First-principles data

r²SCAN+rVV10 gives Cu2BeSiS4 (space group I-42m) a net spin moment of 0.00 μB/atom.
r²SCANh gives Mg32Si15Bi (space group Im-3m) a net spin moment of 0.00 μB/atom.